First-principles data

compound  symmetry  functional  occupation n_3p per S atom  S 3p-band center vs. VBM (occupied states) [eV]
cesium cobalt rhodium sulfide Cs2CoRhS4  Fddd, orthorhombic  r2SCAN+rVV10  4.7  -3.39